compound & system & method & remark & nitrogen net charge from Bader partitioning of the ground-state density [e] \\
\hline
amorphous ZrO$_2$ capacitor with TiN(001) electrodes and 5.2 excess O atoms per nm² & N atom (bonded to 5 Ti at 2.07 to 2.25 Å; in the electrode's outer plane) in a stack & r2SCAN meta-GGA & one small model of the interface & -1.66 \\